According to transition-state theory on optB88-vdW//r2SCAN+rVV10, the reaction C6H13S* → C6H12 + SH* at a full inhibitor layer of hexanethiol (bound by HexSH → C6H13S* + ½ H2; 5.7 per nm²) on Ru (0001), bare (1.57 nm² cell) (remark: r2SCAN+rVV10 missed its lab check on layers' densities and losses; other bonds change too; with estimated vibrations) has a log10 of the rate constant of desorption of the gaseous product in s⁻¹ (250 °C) of 10.9. According to rev-vdW-DF2, SiH3OCH(CH2N(CH3)2)(CH3) adsorbed on Ni/Si-terminated NiSi(010) (axes b < a < c) has a zero-point energy change on adsorption of -0.03 eV, a net Bader charge on the adsorbate of -0.29 e, a work function change on adsorption (one adsorbate per 1.16 nm²) of -1.74 eV and a highest harmonic wavenumber of the adsorbate of 3026 cm-1. At the GGA-PBEsol level, a hydrogen–hydrogen defect pair (H_i–H_i) in 2H-MoS2 in P6_3/mmc (2H polytype, at the measured lattice, charge 0, Ci symmetry, local vibrational mode: the 3rd highest of 4, mainly a rattling of the whole H2 molecule) shows a harmonic wavenumber of 611 cm-1. At the vdW-DF2 level, adsorbed AlCl3 on bare Pd(111) (coverage 0.95 per nm², intact) (remark: the same calculation in r2SCAN+rVV10 missed its lab check) shows an adsorption energy (against half a free Al2Cl6 molecule) of -0.76 eV. According to PBEsol ΔSCF on r2SCAN+rVV10 geometries, a C atom (bonded to 3 H and C) of gaseous propene (isolated molecule) has a core-level C 1s binding energy (from the vacuum level, calibrated to one measured line) of 290.90 eV and a core-level C 1s binding-energy shift (relative to C bonded to 4 H in gaseous CH4) of 0.06 eV. At the r²SCAN level, an O atom (bonded to 2 In and 1 Zn at 2.01 to 2.11 Å) in low-density a-InGaZnO4 model with ρ = 5.53 g·cm⁻³ (defect-free, quenched sample 8) (remark: such values missed their lab check; a learned potential made the glass) shows a quadrupole coupling C_Q of ¹⁷O of 5.09 MHz and a field-gradient asymmetry η of 0.09. According to LDA on r2SCAN+rVV10 geometries, V_O at the 180° domain wall parallel to (100) in the polar orthorhombic Pca2₁ phase of Hf0.5Zr0.5O2 (with the tetragonal pattern kept and the polar layers in register, cations ordered in planes that alternate along c, charge +2, defect at (0.25, 0.75, 0.25) of the non-polar parent's cell, 3-fold O site, one defect per 51 Å² of wall, wall moving with oxygen staying in its cation tetrahedron) (remark: not checked against measurements; the defect changes its form as the wall passes; a layer can be half reversed, so the wall's places are only nominal; the periodic cell distorts the wall's potential step; the wall slides freely from some places; the fixed cell favours places midway through a step; depends on the cell's width; a well on the path isn't counted; uncorrected for its images' field, which can attract the wall) has a highest overall climb for the wall to pass the defect (easier direction) of 1.067 eV and a highest overall climb for the wall to pass the defect (harder direction) of 1.143 eV. According to r²SCAN, an O atom (bonded to 2 In and 1 Zn; 3.12 Å from the defect) at interstitial H (charge +1; as a hydroxyl; nearest metals Zn at 2.4 Å, In at 2.7 Å, In at 2.9 Å, In at 2.9 Å and In at 2.9 Å) in amorphous InGaZnO_x (In/Ga/Zn molar ratio 5/1/3) (remark: such values missed their lab check; a learned potential made the glass; includes a lasting rearrangement of the glass) has a quadrupole coupling C_Q of ¹⁷O of 5.33 MHz and a field-gradient asymmetry η of 0.57. At the r2SCAN on r2SCAN+rVV10 geometries level, reacted O3 (split into O2 (on Si) and H2NO (with NH2 from the slab, with no bond to the surface)) on β-Si3N4(0001) with 6.0 NH2 and 6.0 NH per nm² (coverage 0.67 per nm²) (remark: other products may be lower) shows a shift of the vacuum level by the adsorbate (relative to the adsorbate-free surface) of 0.47 eV. At the scalar-relativistic Hartree-Fock level, an isolated pair of neutral C and Ru atoms (lowest electronic state found, relative to the separate atoms) (remark: not checked against measurements) shows an interaction energy (0.15 Å apart) of 8715.4 eV, an interaction energy (0.2 Å apart) of 5143.5 eV, an interaction energy (0.25 Å apart) of 3275.3 eV, an interaction energy (0.3 Å apart) of 2151.3 eV, an interaction energy (0.35 Å apart) of 1460.2 eV and an interaction energy (0.4 Å apart) of 1024.6 eV. At the PBEsol with a finer k-mesh on r2SCAN+rVV10 geometries level, a shorted capacitor of wurtzite Al0.67Sc0.33N (0001) between Al(111) electrodes (8 cation planes thick, ordered alloy with zigzag chains of the rarer cation, fcc Al strained to fit the film, abrupt single-domain model, with 1 N removed and 1 O added for each outermost cation at its top interface, polarized away from the top interface) (remark: not checked against measurements; an electrode reconstructed in the reference capacitor; includes any change in the interface's reconstruction) shows an energy change from the stoichiometric interface (relative to N2 and O2 at 0 K, uncorrected) of -2.27 eV per N replaced. At the ωB97M-V//ωB97X-D3(BJ) level, the gas-phase reaction HF + Si(NH2)(OSiH3)3 → NH3 + SiF(OSiH3)3 (second reactant: a molecular model of an amino group on oxide; surface modeled: silicon oxynitride) (remark: not checked against measurements) shows a reaction enthalpy at 298 K of -81.4 kJ/mol, a Gibbs energy of reaction at 100 °C and 1 bar of -79.1 kJ/mol, a Gibbs energy of reaction at 200 °C and 1 bar of -78.2 kJ/mol, a Gibbs energy of reaction at 300 °C and 1 bar of -77.1 kJ/mol and a Gibbs energy of reaction at 400 °C and 1 bar of -75.8 kJ/mol. At the PBEsol ΔSCF on r2SCAN+rVV10 geometries level, a C atom (in a molecule with no bond to the surface; bonded to 2 H, O and C; one of 4 alike) of intact adsorbed Si(OEt)4 on OH-terminated amorphous SiO2 (4.1 OH nm⁻²) (coverage 0.69 per nm²) (remark: its lab check passed, but had no case like this; one small patch, and a learned potential made the glass; the surface is metastable, as it has a lower form) shows a core-level C 1s binding energy (from the vacuum level of the adsorbate-free surface, calibrated to one measured line) of 292.16 eV. At the harmonic transition-state theory on r2SCAN+rVV10//rev-vdW-DF2 level, the reaction iPr-amd* → CH3CH(CH3)NCCH3* + CH3CH(CH3)N* on Al-terminated θ-CuAl2(001) (iPr-amd: N,N'-diisopropylacetamidinate) (remark: the same calculation in rev-vdW-DF2 missed its lab check on barriers) shows a log10 of the forward rate constant in s⁻¹ (200 °C) of 9.0, a log10 of the forward rate constant in s⁻¹ (300 °C) of 9.5, a log10 of the forward rate constant in s⁻¹ (400 °C) of 9.9 and a log10 of the backward rate constant in s⁻¹ (300 °C, per site at unit coverages) of -1.8. At the r2SCAN+rVV10//rev-vdW-DF2 level, the elementary step O2* → 2O* on Rh(111) in the presence of 6.0 CO* per nm² (1.01 nm² cell) (remark: the same calculation in rev-vdW-DF2 missed its lab check on clean surfaces' barriers; any barrier to entering the layer is left out; the slab's lower magnetic state isn't used) shows an energy of the transition state relative to the gas-phase reactant of -1.25 eV. According to transition-state theory on rev-vdW-DF2//r2SCAN+rVV10, tricarbonyl(trimethylenemethane)ruthenium adsorbed on a full inhibitor layer of butanethiol (bound by BuSH → C4H9* + S* + ½ H2; 2.7 per nm²) on W (110), bare (1.48 nm² cell) (remark: not checked against measurements; with estimated vibrations) has a log10 of the rate constant of molecular desorption in s⁻¹ (150 °C) of 12.8. At the HSE06 on r2SCAN geometries level, an O atom (bonded to 2 In and 2 Ga at 1.91 to 2.55 Å) in amorphous InGaZnO_x (In/Ga/Zn molar ratio 1/3/2) (defect-free, quenched sample 3) (remark: such values missed their lab check; a learned potential made the glass) shows a quadrupole coupling C_Q of ¹⁷O of 4.01 MHz. According to r2SCAN-D4/SMD//B3LYP-D4, the breaking of the Si-N bond by H2PO4⁻(aq) in SiN_x modeled as the cluster Si(NHSiH3)3-NH2 (3 further explicit waters, etchant at 1 mol/L, associative path) (remark: this method missed its lab check; ωB97M-V's Si-N barriers are far below those from measured etch rates) has a Gibbs energy barrier at 25 °C (largest rise from the reactants or any minimum reached first) of 33.7 kJ/mol and a log10 of the Eyring rate per bond in s⁻¹ (25 °C, 1 mol/L of etchant) of 6.9. At the GGA-PBEsol level, the Σ21 (541)[-111] symmetric tilt grain boundary in fcc Au (remark: the same calculation in r2SCAN missed its lab check; may depend on the cell's size) shows a grain boundary energy of 0.492 J/m². According to ωB97M-V//ωB97X-D3(BJ), the gas-phase dissociation InHI⁺ → InI⁺ + H (remark: not checked against measurements) has a dissociation energy at 0 K of 2.62 eV. At the ωB97M-V/SMD//B3LYP-D4 with 12 explicit outer waters level, the aqueous half-reaction [CrO2(OH)2] + 2 H2O + 3 H⁺ + 3 e⁻ ⇌ [Cr(OH)3(H2O)3] (remark: the method's mean absolute error on like measurements is 0.19 V; a species often fell apart among outer waters) shows a standard reduction potential vs SHE of 1.59 V. At the PBE0-D3(BJ)//ωB97X-D3(BJ) level, the gas-phase dissociative ionization e⁻ + Mo(iPrCp)2H → Mo(iPrCp)2 + H⁺ + 2 e⁻ (remark: not checked against measurements) shows a thermochemical threshold energy at 0 K of 16.20 eV. According to r2SCAN+rVV10, OH adsorbed on hydroxylated anatase TiO2(001), with 4.7 terminal OH per nm² (coverage 0.78 per nm², intact) (remark: the real surface's reconstruction is left out) has a shortest bond from adsorbate O to surface Ti of 2.19 Å and a largest change in O-H bond length on adsorption of -0.001 Å. At the r2SCAN+rVV10 level, tetragonal-phase (P4mm) PbTiO3(001) with SrO-terminated SrRuO3(001) top and bottom contacts shorted together (21 cation planes thick, ending in TiO2, cubic perovskite SrRuO3 strained to fit the film, abrupt single-domain model, planes counted from the interface that the polarization points away from) (remark: not checked against measurements) shows a mean cation Bader charge in cation plane 13 of 2.32 e, a mean cation Bader charge in cation plane 14 of 1.44 e, a mean cation Bader charge in cation plane 15 of 2.32 e, a mean cation Bader charge in cation plane 16 of 1.44 e, a mean cation Bader charge in cation plane 17 of 2.32 e and a mean cation Bader charge in cation plane 18 of 1.44 e. According to RPBE, supported Mo_2 cluster on bare β-phase Mo2N(001) (lowest form found, unreacted with the surface) (remark: the same calculation in r2SCAN+rVV10 missed its lab check; rests on an intact structure that is metastable against reacting with the surface) has a binding energy per atom against isolated adatoms (positive if bound) of 0.45 eV, an energy to detach one atom as an isolated adatom of 0.90 eV, an energy per atom relative to the bulk metal of 1.92 eV and a binding energy per atom against free atoms (positive if bound) of 3.73 eV. At the r²SCAN level, wurtzite Al0.75Sc0.25N doped with 8.33% La on the cation sites ((0001) film at +3% biaxial strain, one quasi-random Al32Sc12La4N48 cell) (remark: not checked against measurements) shows a lattice constant a of 3.395 Å and a lattice constant c of 4.942 Å. According to rev-vdW-DF2, CNH2(ads) → CNH(ads) + H(ads) on Si-terminated RhSi(011) (MnP type, axes b < a < c) (remark: this method missed its lab check) has an activation barrier from the adsorbed reactant of 1.04 eV. At the ωB97X-D3(BJ) level, gaseous Ni(OH)(acac)⁻ (doublet, anion of: (acetylacetonato)(hydroxo)nickel) shows a shortest Ni-O distance (center to ligand) of 1.872 Å, a longest Ni-O distance (center to ligand) of 2.025 Å, a smallest O-Ni-O angle of 89 degrees and a largest O-Ni-O angle of 135 degrees. At the transition-state theory on rev-vdW-DF2//r2SCAN+rVV10 level, the reaction CBr4(g) → CBr3* + Br* (dissociative adsorption; CBr3 goes to the As atom and Br to the Ga atom) at two bonded surface atoms (bare Ga and bare As) on clean GaAs(111)A-2×2 (1.66 nm² cell) (remark: r2SCAN+rVV10 missed its lab check on barriers) shows a log10 of the rate of crossing the barrier in s⁻¹ (from the gas at 1 Torr, per free site, 400 °C) of 3.5, a log10 of the rate of crossing the barrier in s⁻¹ (from the gas at 1 Torr, per free site, 550 °C) of 3.2, a log10 of the rate of crossing the barrier in s⁻¹ (from the gas at 1 Torr, per free site, 700 °C) of 3.1, a log10 of the rate constant of crossing the barrier in s⁻¹ (from the adsorbed state, 400 °C) of 11.5, a log10 of the rate constant of crossing the barrier in s⁻¹ (from the adsorbed state, 550 °C) of 11.8 and a log10 of the rate constant of crossing the barrier in s⁻¹ (from the adsorbed state, 700 °C) of 12.0. At the r2SCAN+rVV10 level, Hf0.5Zr0.5O2:Sc (Pca2₁, 6.25% cation-site substitution, 1.56% of O sites vacant for charge balance) ((111) film at -2% biaxial strain, one quasi-random Hf15Zr15Sc2O63 cell, single domain, axis 1 the long one and 3 along the polarization as counted from fluorite) (remark: not checked against measurements) shows an elastic constant C44 of 89 GPa, an elastic constant C55 of 95 GPa and an elastic constant C66 of 130 GPa. At the r²SCAN level, Si substituting for Al at the Σ3 (112)[1-10] symmetric tilt grain boundary in CsCl-type RuAl (substituting on the most compressed Al site, one solute atom per 0.87 nm²) (remark: not checked against measurements; the host has moments that may be an artifact) shows a segregation energy from a substitutional site in bulk RuAl (negative if bound) of 0.09 eV. According to harmonic transition-state theory on optB88-vdW//rev-vdW-DF2, H loss from CH3NH2* to give CH2NH2* and H* on the N-terminated (10-11) facet of epsilon-TaN (remark: the same calculation in rev-vdW-DF2 missed its lab check on barriers) has a log10 of the forward rate constant in s⁻¹ (200 °C) of 3.3, a log10 of the forward rate constant in s⁻¹ (300 °C) of 4.9, a log10 of the forward rate constant in s⁻¹ (400 °C) of 6.0, a log10 of the backward rate constant in s⁻¹ (300 °C, per site at unit coverages) of -0.9 and a log10 of the reaction probability per collision from the gas (300 °C) of 0.0.